{"formula": "Y3Sc3NiTe2", "sg": "P-62m", "case": "(10-10) surface, ending in Y over Te", "xc": "r2SCAN", "surface relaxation Δz of the outer Y atoms (relative to the slab center, outward positive) [Å]": -0.13}
{"formula": "InAl7N8", "sg": "Cm", "case": "neutral N vacancy, site 4b at 0.03 0.27 0.19, N-rich", "xc": "r2SCAN", "unrelaxed defect formation energy [eV]": 5.42, "total moment difference (final − initial) [Bohr magnetons]": 1}
{"formula": "PtZnF₆", "sg": "R-3", "case": "F interstitial", "xc": "r2SCAN with HSE06 band edges", "remark": "further charges may be stable", "free-to-bound emission linewidth at 300 K (electron capture in charge state 0) [eV]": 0.57}
{"formula": "BaTi4O9", "sg": "Pmmn", "case": "Ti vacancy, site 4e at 0.25 0.54 0.69, in the growth that favours it most", "xc": "r2SCAN with HSE06 band edges", "defect formation energy ΔHD,q (q = +2, EF = EV) [eV]": 2.69, "defect formation energy ΔHD,q (q = +1, EF = EV) [eV]": 3.20, "defect formation energy ΔHD,q (q = 0, EF = EV) [eV]": 4.43, "defect formation energy ΔHD,q (q = -1, EF = EV) [eV]": 6.27, "defect formation energy ΔHD,q (q = -3, EF = EV) [eV]": 10.87, "defect formation energy ΔHD,q (q = -4, EF = EV) [eV]": 12.48}
{"formula": "Pd8Al21", "sg": "I41/a", "case": "(100) surface, ending in half a plane of Al over Al and Al", "xc": "r2SCAN", "mean in-plane tensile surface stress [N/m]": 1.2}
{"formula": "ZrS₃ (zirconium trisulfide)", "sg": "P2₁/m", "xc": "r2SCAN+rVV10", "ΔE_hull [meV atom⁻¹]": 0.0, "cohesive energy per atom [eV/atom]": 5.24, "mass per unit volume [g/cm3]": 3.72, "experiment": "density 3.82 g/cm³"}
{"formula": "AlMg₂CuSe₄", "sg": "I-42m", "case": "substitutional Be impurity at the Al site", "xc": "r2SCAN with HSE06 band edges", "number of unpaired electrons per defect of charge 0": 1, "number of unpaired electrons per defect of charge -1": 0.00}
{"formula": "ZnMg₂O₃", "sg": "P-3m1", "case": "O interstitial", "xc": "r2SCAN with HSE06 band edges", "zero-phonon transition energy for hole capture by the q = -2 defect [eV]": 3.91, "relaxation energy E_rel (hole capture, initial charge -2) [eV]": 1.74, "⟨ħω⟩ (h⁺ capture, initial q = -2) [meV]": 38, "Huang–Rhys factor S (lower bound, hole capture, q = -2)": 45.4, "classical energy barrier for hole capture by multiphonon emission at charge -2 [eV]": 0.68, "photoluminescence peak energy for radiative recombination of a valence-band hole with the defect in charge state -2 [eV]": 2.17}